Computed values

compound  space group  system  method  density of states within about 0.2 eV of the Fermi level [states/eV per atom]
monoclinic Al3 As1 In1 N3  Pm  at 8 GPa  AM05  0.062